{"formula": "Nd₄N₂Se₃", "sg": "#15", "case": "at 600 kelvin", "xc": "r2SCAN meta-GGA", "ω at 50% κ_ph accumulation (100 nm grains) [1/cm]": 49, "ω at 90% κ_ph accumulation (100 nm grains) [1/cm]": 390}